{"formula": "monoclinic HfO2", "sg": "P21/c", "case": "In on Hf's site next to Ta on Hf's site, charge -1, spin 1/2, about C1 symmetry, nucleus: O with 3 Hf at 2.16 to 2.25 Å and 1 Ta at 2.17 Å, 2.17 Å from the atom with the most spin", "xc": "hybrid DFT (HSE06)", "principal ¹⁷O hyperfine value (smallest in size) [MHz]": 4.91, "principal ¹⁷O hyperfine value (middle in size) [MHz]": 5.78, "principal ¹⁷O hyperfine value (largest in size) [MHz]": -6.54, "core-polarization part of the isotropic ¹⁷O hyperfine coupling [MHz]": 1.79}
{"formula": "ordered Hf₀.₅Zr₀.₅O₂", "sg": "Pc", "case": "Ta_Hf-La_Zr pair, polar orthorhombic phase, Hf and Zr in alternate (001) planes, charge +1, spin 1/2, about C1 symmetry, nucleus: O with 2 Zr at 2.03 to 2.18 Å and 1 Hf at 2.13 Å, 4.56 Å from the atom with the most spin", "xc": "hybrid DFT (HSE06)", "remark": "a lower, rearranged state exists", "principal ¹⁷O hyperfine value (smallest in size) [MHz]": 0.52, "principal ¹⁷O hyperfine value (middle in size) [MHz]": 0.60, "principal ¹⁷O hyperfine value (largest in size) [MHz]": -8.59, "core-polarization part of the isotropic ¹⁷O hyperfine coupling [MHz]": 2.47}
{"formula": "monoclinic zirconia", "sg": "P2₁/c", "case": "Te_O defect, charge -1, spin 1/2, on the O site with 3 Zr at a mean 2.09 Å, about C1 symmetry, nucleus: O with 4 Zr at 2.14 to 2.28 Å, 2.25 Å from the atom with the most spin", "xc": "hybrid DFT (HSE06)", "principal ¹⁷O hyperfine value (smallest in size) [MHz]": -2.43, "principal ¹⁷O hyperfine value (middle in size) [MHz]": 3.56, "principal ¹⁷O hyperfine value (largest in size) [MHz]": 5.35, "core-polarization part of the isotropic ¹⁷O hyperfine coupling [MHz]": 0.48}
{"formula": "α-alumina", "case": "Ni_Al defect, charge 0, spin 1/2, about C1 symmetry, nucleus: O with 3 Al at 1.83 to 1.93 Å and 1 Ni at 1.96 Å, 1.96 Å from the atom with the most spin", "xc": "hybrid DFT (HSE06)", "principal ¹⁷O hyperfine value (smallest in size) [MHz]": -34.4, "principal ¹⁷O hyperfine value (middle in size) [MHz]": -34.6, "principal ¹⁷O hyperfine value (largest in size) [MHz]": -68.5, "core-polarization part of the isotropic ¹⁷O hyperfine coupling [MHz]": 8.08}
{"formula": "B4 zinc oxide", "case": "S_O-N_O pair, charge +2, spin 1/2, about C1 symmetry, nucleus: O with 4 Zn at 1.96 to 1.99 Å, 3.05 Å from the atom with the most spin", "xc": "hybrid DFT (HSE06)", "principal ¹⁷O hyperfine value (smallest in size) [MHz]": -2.72, "principal ¹⁷O hyperfine value (middle in size) [MHz]": -2.81, "principal ¹⁷O hyperfine value (largest in size) [MHz]": -15.3, "core-polarization part of the isotropic ¹⁷O hyperfine coupling [MHz]": 3.49}
{"formula": "MgO", "sg": "Fm-3m", "case": "Al on Mg's site next to Ti on Mg's site, charge +1, spin 1, about C2v symmetry, nucleus: O with 1 Al at 1.96 Å, 4 Mg at 2.08 to 2.30 Å and 1 Ti at 2.16 Å, 2.16 Å from the atom with the most spin, mean of 2 alike", "xc": "hybrid DFT (HSE06)", "principal ¹⁷O hyperfine value (smallest in size) [MHz]": -0.60, "principal ¹⁷O hyperfine value (middle in size) [MHz]": 1.41, "principal ¹⁷O hyperfine value (largest in size) [MHz]": 3.55, "core-polarization part of the isotropic ¹⁷O hyperfine coupling [MHz]": 0.73}